Calculated properties

hydroxylated α-Al2O3(0001), with 5.1 terminal OH and 5.1 bridging OH per nm², C atom (in C4H13N2Si; bonded to 3 H and N; one of 4 alike) of the adsorbed product of the step O-H* + SiH(NMe2)3 → O-SiH(NMe2)2* + HNMe2, coverage 0.73 per nm² | PBEsol ΔSCF on r²SCAN+rVV10 geometries (remark: its lab check passed, but had no case like this; the product may have lower forms) | C 1s core-level binding energy (CLBE, from the surface's pre-adsorption vacuum level, aligned to one measured peak) 290.60 eV